{"formula": "BaIr2Ga2", "sg": "Fddd", "xc": "r2SCAN", "shortest Ir–Ga distance [angstrom]": 2.43, "shortest Ba–Ga distance [angstrom]": 3.42}
{"formula": "BaPr2In2O7", "sg": "P4_2/mnm", "xc": "r2SCAN", "shortest In–O distance [angstrom]": 2.11, "shortest Pr–O distance [angstrom]": 2.31, "shortest Ba–O distance [angstrom]": 2.76}
{"formula": "C14H21N3OS", "sg": "P-1", "xc": "r2SCAN+rVV10", "shortest H–N distance [angstrom]": 1.01, "shortest C–H distance [angstrom]": 1.08, "shortest C–O distance [angstrom]": 1.23, "shortest C–N distance [angstrom]": 1.33, "dNN(C–C) [angstrom]": 1.39, "shortest C–S distance [angstrom]": 1.70}
{"formula": "Ni5Zn", "sg": "Cmmm", "xc": "r2SCAN", "dNN(Ni–Ni) [angstrom]": 2.44, "shortest Ni–Zn distance [angstrom]": 2.49}
{"formula": "La4Rh3", "sg": "I-43d", "xc": "r2SCAN", "shortest La–Rh distance [angstrom]": 2.84}
{"formula": "Ca2MgPt4Sb3", "sg": "P-4m2", "xc": "r2SCAN", "shortest Pt–Sb distance [angstrom]": 2.57, "shortest Mg–Pt distance [angstrom]": 2.66, "shortest Ca–Sb distance [angstrom]": 3.37}
{"formula": "Fr4AmO5", "sg": "C2", "xc": "r2SCAN", "shortest Am–O distance [angstrom]": 1.96, "shortest Fr–O distance [angstrom]": 2.96}
{"formula": "Na2Tl2CoF6", "sg": "C2/m", "xc": "r2SCAN+U", "shortest Co–F distance [angstrom]": 2.06, "shortest Na–F distance [angstrom]": 2.30, "shortest Tl–F distance [angstrom]": 2.70}
{"formula": "BaBiIO6", "sg": "P312", "xc": "r2SCAN", "shortest I–O distance [angstrom]": 1.89, "shortest Bi–O distance [angstrom]": 2.36, "shortest Ba–O distance [angstrom]": 2.73}
{"formula": "CaLa3Rh2", "sg": "C2/m", "xc": "r2SCAN", "shortest La–Rh distance [angstrom]": 2.81, "shortest Ca–Rh distance [angstrom]": 2.93}
{"formula": "Pd2PtSn4", "sg": "R-3m", "xc": "r2SCAN", "shortest Pd–Sn distance [angstrom]": 2.68, "shortest Pd–Pt distance [angstrom]": 2.75, "shortest Pt–Sn distance [angstrom]": 2.77}
{"formula": "Ba2Zn4Al3Sn", "sg": "P-4m2", "xc": "r2SCAN", "shortest Zn–Al distance [angstrom]": 2.64, "shortest Zn–Sn distance [angstrom]": 2.78, "shortest Ba–Zn distance [angstrom]": 3.47}
{"formula": "CuGaAl4", "sg": "C2/m", "xc": "r2SCAN", "shortest Ga–Al distance [angstrom]": 2.68, "shortest Cu–Al distance [angstrom]": 2.71}
{"formula": "Sr2InGa2", "sg": "P4/mbm", "xc": "r2SCAN", "dNN(Ga–Ga) [angstrom]": 2.55, "shortest In–Ga distance [angstrom]": 2.99, "shortest Sr–Ga distance [angstrom]": 3.27}
{"formula": "Sr4Al6O12(SO4)", "sg": "I-43m", "xc": "r2SCAN", "shortest S–O distance [angstrom]": 1.49, "shortest Al–O distance [angstrom]": 1.74, "shortest Sr–O distance [angstrom]": 2.47}
{"formula": "Tl2PaTe3O12", "sg": "R-3m", "xc": "r2SCAN", "shortest Te–O distance [angstrom]": 1.93, "shortest Pa–O distance [angstrom]": 2.17, "shortest Tl–O distance [angstrom]": 3.06}
{"formula": "Ba4SrHf5O15", "sg": "R-3m", "xc": "r2SCAN", "shortest Hf–O distance [angstrom]": 2.08, "shortest Sr–O distance [angstrom]": 2.91, "shortest Ba–O distance [angstrom]": 2.93}
{"formula": "MnPd8Al2", "sg": "Immm", "xc": "r2SCAN", "shortest Pd–Al distance [angstrom]": 2.55, "shortest Mn–Pd distance [angstrom]": 2.66}
{"formula": "NaAlSi3O8", "sg": "Pc", "xc": "r2SCAN", "shortest Si–O distance [angstrom]": 1.58, "shortest Al–O distance [angstrom]": 1.73, "shortest Na–O distance [angstrom]": 2.32}
{"formula": "Ti2AsTe6", "sg": "C2/m", "xc": "r2SCAN+rVV10", "shortest Ti–Te distance [angstrom]": 2.76, "shortest As–Te distance [angstrom]": 2.84}
{"formula": "C17H18O3", "sg": "P-1", "xc": "r2SCAN+rVV10", "shortest C–H distance [angstrom]": 1.08, "shortest C–O distance [angstrom]": 1.21, "dNN(C–C) [angstrom]": 1.33}
{"formula": "RbSbOSe", "sg": "Cc", "xc": "r2SCAN+rVV10", "shortest Sb–O distance [angstrom]": 2.00, "shortest Sb–Se distance [angstrom]": 2.57, "shortest Rb–O distance [angstrom]": 2.83}
{"formula": "Sr2Rh4GaGe3", "sg": "P-4m2", "xc": "r2SCAN", "shortest Rh–Ge distance [angstrom]": 2.48, "shortest Rh–Ga distance [angstrom]": 2.51, "shortest Sr–Rh distance [angstrom]": 3.26}
{"formula": "HfZr2P2", "sg": "P4/mbm", "xc": "r2SCAN", "shortest Zr–P distance [angstrom]": 2.67, "shortest Hf–P distance [angstrom]": 2.69}